| crystal | space group | method | remark | result |
|---|---|---|---|---|
| ZnInGaTe<sub>2</sub>S<sub>2</sub> | P1 | r²SCAN | - | E<sub>f</sub> -0.65 eV atom⁻¹ |
| CoPt2Fe2 | I4mm | GGA-PBEsol | - | density of states within about 0.2 eV of the Fermi energy 0.798 states/eV per atom; spin polarization around the Fermi energy -47.12 %; shear modulus (VRH average) 92.45 GPa; Young's modulus (Voigt–Reuss–Hill average) 244.8 GPa; single-crystal elastic constant C11 381.2 GPa; single-crystal elastic constant C12 107.2 GPa |
| Ba2SrNAs | P4/mmm | r²SCAN | without LO-TO splitting | highest-frequency Γ mode without LO–TO splitting 159 cm-1 |
| In<sub>3</sub>Al<sub>4</sub>P<sub>6</sub>As | R3m | DFT-LDA | - | orientationally averaged effective hole mass (harmonic average) 0.271 m_e |